Simulation summary

Hf6CuAg5 (Cmm2, no. 35) by r2SCAN => mean separation ⟨d⟩ between silver and its 9 closest neighbors 2.881 Å